crystal; symmetry; experiment; functional; shear modulus [GPa]; elastic modulus (E) [GPa]
BaSi; Cmcm; -; r2SCAN meta-GGA; 21; 53
SrCo2B2; I4/mmm; -; r2SCAN meta-GGA; 75; 184
Zr2Al3C4; P-6m2; Zr2Al3C4 (P63mc): shear modulus 152 GPa (ceramic), Young's modulus 362 GPa (ceramic); r2SCAN meta-GGA; 91; 237
GdGa3; Pm-3m; -; r2SCAN meta-GGA; 45; 111
CaPtSb; Pnma; -; r2SCAN meta-GGA; 40; 104
TaAu2; Immm; -; r2SCAN meta-GGA; 68; 184
ReNF; P21/c; -; r2SCAN meta-GGA; 67; 178
Yb3SbN; Pm-3m; -; r2SCAN meta-GGA; 55.9; 134